First-principles data

[r2SCAN+rVV10] Ir3ThB2 in P6/mmm, (11-21)-oriented surface: surface energy = 2.28 J m⁻²
[DFT (PBE)] La3SrSb2 in P4/nmm, (001)-oriented surface: surface energy = 0.37 J m⁻²
[DFT (r2SCAN)] IrHo3 in Pnma, (111)-oriented surface: surface energy = 1.19 J m⁻²
[DFT (r2SCAN)] Ir2KGe2 in I4/mmm, (001)-oriented surface: surface energy = 0.39 J m⁻²
[DFT (r2SCAN)] Pd2HfCa in P4/mmm, (110)-oriented surface: surface energy = 1.12 J m⁻²
[DFT (PBE)] RuLa in Pm-3m, (211)-oriented surface (remark: perhaps lowered by a distortion): surface energy = 0.62 J m⁻²
[DFT (r2SCAN)] Ni3Bi2S2 in C2/m, (001) surface, no spin: surface energy = 0.25 J m⁻²
[r2SCAN+rVV10] Be2BaN2 in I4/mcm, (103)-oriented surface: surface energy = 1.13 J m⁻²
[r2SCAN+rVV10] Pa2SbTe in Fm-3m, (111)-oriented surface: surface energy = 1.37 J m⁻²
[r2SCAN+rVV10] SnZn2S4 in I-4, (121)-oriented surface: surface energy = 0.75 J m⁻²
[DFT (r2SCAN)] CaCo2Si2 in I4/mmm, (103) surface, no spin: surface energy = 1.60 J m⁻²
[DFT (PBE)] RuY2 in I4/mcm, (310)-oriented surface: surface energy = 1.04 J m⁻²
[DFT (PBE)] BiLa2 in I4/mmm, (001)-oriented surface: surface energy = 0.54 J m⁻²
[DFT (r2SCAN)] AcThB2C2 in P-1, (011) surface: surface energy = 1.09 J m⁻²
[r2SCAN+rVV10] InN, (21-30)-oriented surface: surface energy = 1.72 J m⁻²
[DFT (r2SCAN)] TlHf2ZrS6 in C2/m, (001) surface, another cut: surface energy = 0.15 J m⁻²
[DFT (r2SCAN)] CoLaSi2 in Cmcm, (010)-oriented surface: surface energy = 1.40 J m⁻²
[DFT (r2SCAN)] AuPdBa2 in Fm-3m, (110)-oriented surface: surface energy = 0.51 J m⁻²
[r2SCAN+rVV10] Ca5HO4 in I4/m, (100)-oriented surface: surface energy = 0.56 J m⁻²
[DFT (PBE)] Ni2CsS2 in I4/mmm, (001)-oriented surface: surface energy = 0.23 J m⁻²
[DFT (r2SCAN)] Mg2CaN2 in P-3m1, (0001)-oriented surface: surface energy = 0.95 J m⁻²
[DFT (PBE)] RhLa in P63/mmc, (10-11)-oriented surface: surface energy = 0.98 J m⁻²
[DFT (r2SCAN)] PtBa in P63/mmc, (10-10)-oriented surface: surface energy = 0.60 J m⁻²
[DFT (PBE)] CsCl-type ThTe, (211)-oriented surface: surface energy = 0.96 J m⁻²